Calculated properties

[r²SCAN] amorphous In-Zn oxide (In:Zn = 1:1), Zn atom (bonded to 4 O; 2.13 Å from the defect) at an O vacancy holding one H (charge -1; as H on metal; the missing O was bonded to 2 In and 1 Zn; nearest metals In at 1.9 Å, Zn at 2.1 Å, In at 2.2 Å, In at 3.2 Å and Zn at 3.6 Å) (remark: such values missed their lab check; a learned potential made the glass; the structure isn't a minimum in HSE06; it may ionize in a larger cell; metals trap two of the electrons, and in HSE06 such forms are almost never as stable as charge +1): ⁶⁷Zn quadrupole coupling constant (C_Q) = 17.2 MHz, asymmetry parameter of the nuclear quadrupole interaction = 0.81